Calculated properties

| crystal | space group | functional | DOS at the Fermi level [per eV per atom] |
|---|---|---|---|
| ZrTi2Au | P42/mmc | r2SCAN | 0.84 |
| Sc2Co2Ge | Immm | r2SCAN | 0.40 |
| YMgNi₂Ge₂ | P3̄m1, trigonal | r2SCAN | 0.49 |
| La₆Ru₃Ag | P2₁/m, monoclinic | r2SCAN | 0.66 |
| ScNi₁₅Ge₄ | P4/mmm, tetragonal | r2SCAN | 0.60 |
| L12 Mn₃Sb | - | r2SCAN | 0.75 |
| Ti6FeAl2 | P-62m | r2SCAN | 0.99 |
| Ba₅Au₆ | Cmmm, orthorhombic | r2SCAN | 0.60 |
| ordered BaMg₀.₅Zn₂.₅ | P1, triclinic | r2SCAN | 0.48 |
| CaYSn₆ | P4/mmm, tetragonal | r2SCAN | 0.39 |
| Y₃Zr₂Zn₃ | Immm, orthorhombic | r2SCAN | 0.71 |
| Ta₅Nb₄Ir | P4/mmm, tetragonal | r2SCAN | 1.10 |